[DFT-HSE06] PtGeSe (Pca21): theoretical E_gap = 0.9 eV
[PBE, from the optical spectrum] tetragonal YTe5 (P4/nmm), wavelength: 633, thickness: 10: free-carrier plasma frequency ωp = 6.65 eV
[r2SCAN with independent particles and HSE06's gap, at 589 nm] monoclinic HZO (P21/c): refractive-index anisotropy Δn at 589 nm (when below the direct energy gap) = 0.116, sub-direct-gap refractive index n(589 nm) = 2.08
[DFT-r2SCAN] rock-salt zirconium monoarsenide: phonon-limited resistivity at 300 K along the most conductive direction (r2SCAN) = 41.07 micro-ohm cm, maximum-to-minimum directional resistivity ratio from the r²SCAN functional = 1, ρph(77 K) from Ziman's formula with r2SCAN = 8.13 micro-ohm cm, phonon-limited (1/ρ)(dρ/dT) at T = 300 K from r2SCAN = 0.35 % per K, Drude relaxation time at 300 K (r2SCAN) = 3.2 fs, ħω_p (r²SCAN) = 6.12 eV
[r2SCAN+rVV10] trigonal Sc3Hg3CN (P3m1): integrated solar absorptance A_sol of an optically flat surface = 45 %, −ε′/ε″ (633 nm) = 0.00, reflectance (633 nm) = 54 %, reflectivity difference ΔR between polarisations at λ = 633 nm = 2 points
[rev-vdW-DF2] tetragonal NaCaAs (P4/nmm): ρ_calc = 3.14 g/cm3
[optB86b-vdW] tetragonal K2HgI2F2 (I4/mmm): net spin moment = 0.0 μB per atom
[DFT-r2SCAN] tetragonal BaSrIn2O5 (P4/mmm): ρ_calc = 6.34 g/cm3, atomization energy per atom = 4.86 eV per atom
[DFT-r2SCAN] trigonal NiBeSi3 (P3m1): E_f = 0.0 eV per atom
[DFT-r2SCAN] monoclinic strontium squarate (C2/c) (remark: without LO-TO splitting): highest Γ-point phonon frequency = 1837 cm^-1
[r2SCAN+rVV10 with independent particles and r2SCAN+rVV10's gap, where absorption reaches 1 per μm] trigonal bismuth sulfochloride (P3m1) (remark: by direct transitions alone, 0.13 eV above the indirect gap): photon energy at α = 1 × 10⁴ cm⁻¹ = 2.04 eV
[DFT-r2SCAN] rhombohedral LuAgS2 (R3m): net spin moment = 0.0 μB per atom